Q: What does scalar-relativistic CCSD(T) give for an isolated neutral Se–Hf atom pair (energy: CM frame, scattering: classical, potential: repulsive part, state: lowest found) (remark: not checked against measurements; less sure, as one determinant describes the pair poorly)?
A: The momentum transfer cross-section σ_mt at a collision energy of 100 eV is 4.82 Å², the momentum transfer cross-section σ_mt at a collision energy of 300 eV is 3.05 Å² and the momentum transfer cross-section σ_mt at a collision energy of 1000 eV is 1.71 Å².

Task: estimate the scalar-relativistic ωB97M-V result for an isolated pair of neutral Ni and I atoms (lowest electronic state found, classical scattering by the repulsive part of the potential, by centre-of-mass energy) (remark: not checked against measurements).
Answer: momentum transfer cross-section σ_mt at a collision energy of 100 eV 4.33 Å², momentum transfer cross-section σ_mt at a collision energy of 300 eV 2.79 Å², momentum transfer cross-section σ_mt at a collision energy of 1000 eV 1.55 Å² and momentum transfer cross-section σ_mt at a collision energy of 3000 eV 0.818 Å²

Task: estimate the scalar-relativistic CCSD(T) result for an isolated neutral S–Pb atom pair (energy: CM frame, scattering: classical, potential: repulsive part, state: lowest found) (remark: not checked against measurements).
Answer: momentum transfer cross-section σ_mt at a collision energy of 100 eV 4.49 Å², momentum transfer cross-section σ_mt at a collision energy of 300 eV 2.76 Å², momentum transfer cross-section σ_mt at a collision energy of 1000 eV 1.49 Å² and momentum transfer cross-section σ_mt at a collision energy of 3000 eV 0.754 Å²

Task: estimate the scalar-relativistic PBE0 result for an isolated neutral Fe–Hg atom pair (energy: CM frame, scattering: classical, potential: repulsive part, state: lowest found) (remark: not checked against measurements).
Answer: momentum transfer cross-section σ_mt at a collision energy of 100 eV 4.64 Å², momentum transfer cross-section σ_mt at a collision energy of 300 eV 2.88 Å², momentum transfer cross-section σ_mt at a collision energy of 1000 eV 1.62 Å² and momentum transfer cross-section σ_mt at a collision energy of 3000 eV 0.901 Å²

Q: What does scalar-relativistic LDA give for an isolated neutral S–Y atom pair (energy: CM frame, scattering: classical, potential: repulsive part, state: lowest found) (remark: not checked against measurements)?
A: The momentum transfer cross-section σ_mt at a collision energy of 100 eV is 3.96 Å², the momentum transfer cross-section σ_mt at a collision energy of 300 eV is 2.38 Å², the momentum transfer cross-section σ_mt at a collision energy of 1000 eV is 1.14 Å² and the momentum transfer cross-section σ_mt at a collision energy of 3000 eV is 0.547 Å².

Task: estimate the scalar-relativistic Hartree-Fock result for an isolated neutral Sr–Pt atom pair (energy: CM frame, scattering: classical, potential: repulsive part, state: lowest found) (remark: not checked against measurements).
Answer: momentum transfer cross-section σ_mt at a collision energy of 100 eV 5.04 Å², momentum transfer cross-section σ_mt at a collision energy of 300 eV 3.33 Å², momentum transfer cross-section σ_mt at a collision energy of 1000 eV 1.94 Å² and momentum transfer cross-section σ_mt at a collision energy of 3000 eV 1.07 Å²

Q: What does scalar-relativistic CCSD(T) give for an isolated neutral Cr–Ge atom pair (energy: CM frame, scattering: classical, potential: repulsive part, state: lowest found) (remark: not checked against measurements)?
A: The momentum transfer cross-section σ_mt at a collision energy of 100 eV is 3.68 Å², the momentum transfer cross-section σ_mt at a collision energy of 300 eV is 2.24 Å², the momentum transfer cross-section σ_mt at a collision energy of 1000 eV is 1.14 Å² and the momentum transfer cross-section σ_mt at a collision energy of 3000 eV is 0.580 Å².

Task: estimate the scalar-relativistic LDA result for an isolated pair of neutral Ta atoms (lowest electronic state found, classical scattering by the repulsive part of the potential, by centre-of-mass energy) (remark: not checked against measurements).
Answer: momentum transfer cross-section σ_mt at a collision energy of 100 eV 4.85 Å², momentum transfer cross-section σ_mt at a collision energy of 300 eV 3.36 Å², momentum transfer cross-section σ_mt at a collision energy of 1000 eV 2.08 Å² and momentum transfer cross-section σ_mt at a collision energy of 3000 eV 1.24 Å²

Task: estimate the scalar-relativistic PBE0 result for an isolated pair of neutral Sb and Ta atoms (lowest electronic state found, classical scattering by the repulsive part of the potential, by centre-of-mass energy) (remark: not checked against measurements).
Answer: momentum transfer cross-section σ_mt at a collision energy of 100 eV 5.64 Å², momentum transfer cross-section σ_mt at a collision energy of 300 eV 3.63 Å², momentum transfer cross-section σ_mt at a collision energy of 1000 eV 2.07 Å² and momentum transfer cross-section σ_mt at a collision energy of 3000 eV 1.17 Å²

Q: What does scalar-relativistic r2SCAN give for an isolated neutral Cr–Te atom pair (energy: CM frame, scattering: classical, potential: repulsive part, state: lowest found) (remark: not checked against measurements)?
A: The momentum transfer cross-section σ_mt at a collision energy of 100 eV is 4.64 Å², the momentum transfer cross-section σ_mt at a collision energy of 300 eV is 2.86 Å², the momentum transfer cross-section σ_mt at a collision energy of 1000 eV is 1.48 Å² and the momentum transfer cross-section σ_mt at a collision energy of 3000 eV is 0.773 Å².

Task: estimate the scalar-relativistic MP2 result for an isolated neutral Zn–Xe atom pair (energy: CM frame, scattering: classical, potential: repulsive part, state: lowest found) (remark: not checked against measurements).
Answer: momentum transfer cross-section σ_mt at a collision energy of 100 eV 4.66 Å², momentum transfer cross-section σ_mt at a collision energy of 300 eV 2.92 Å², momentum transfer cross-section σ_mt at a collision energy of 1000 eV 1.64 Å² and momentum transfer cross-section σ_mt at a collision energy of 3000 eV 0.857 Å²

Task: estimate the scalar-relativistic r2SCAN result for an isolated pair of neutral Ca and Cr atoms (lowest electronic state found, classical scattering by the repulsive part of the potential, by centre-of-mass energy) (remark: not checked against measurements).
Answer: momentum transfer cross-section σ_mt at a collision energy of 100 eV 3.14 Å², momentum transfer cross-section σ_mt at a collision energy of 300 eV 1.84 Å², momentum transfer cross-section σ_mt at a collision energy of 1000 eV 0.967 Å² and momentum transfer cross-section σ_mt at a collision energy of 3000 eV 0.457 Å²

Q: What does scalar-relativistic CCSD(T) give for an isolated neutral He–Bi atom pair (energy: CM frame, scattering: classical, potential: repulsive part, state: lowest found) (remark: not checked against measurements)?
A: The momentum transfer cross-section σ_mt at a collision energy of 100 eV is 2.02 Å², the momentum transfer cross-section σ_mt at a collision energy of 300 eV is 1.03 Å², the momentum transfer cross-section σ_mt at a collision energy of 1000 eV is 0.436 Å² and the momentum transfer cross-section σ_mt at a collision energy of 3000 eV is 0.172 Å².

Task: estimate the scalar-relativistic CCSD(T) result for an isolated neutral Nb–Cd atom pair (energy: CM frame, scattering: classical, potential: repulsive part, state: lowest found) (remark: not checked against measurements; less sure, as one determinant describes the pair poorly).
Answer: momentum transfer cross-section σ_mt at a collision energy of 100 eV 5.08 Å², momentum transfer cross-section σ_mt at a collision energy of 300 eV 3.19 Å², momentum transfer cross-section σ_mt at a collision energy of 1000 eV 1.83 Å² and momentum transfer cross-section σ_mt at a collision energy of 3000 eV 0.984 Å²

Task: estimate the scalar-relativistic Hartree-Fock result for an isolated neutral Sn–Cs atom pair (energy: CM frame, scattering: classical, potential: repulsive part, state: lowest found) (remark: not checked against measurements).
Answer: momentum transfer cross-section σ_mt at a collision energy of 100 eV 6.26 Å², momentum transfer cross-section σ_mt at a collision energy of 300 eV 3.85 Å², momentum transfer cross-section σ_mt at a collision energy of 1000 eV 2.16 Å² and momentum transfer cross-section σ_mt at a collision energy of 3000 eV 1.14 Å²

Task: estimate the scalar-relativistic MP2 result for an isolated pair of neutral Cl and Br atoms (lowest electronic state found, classical scattering by the repulsive part of the potential, by centre-of-mass energy) (remark: not checked against measurements).
Answer: momentum transfer cross-section σ_mt at a collision energy of 100 eV 3.88 Å², momentum transfer cross-section σ_mt at a collision energy of 300 eV 2.30 Å² and momentum transfer cross-section σ_mt at a collision energy of 1000 eV 1.11 Å²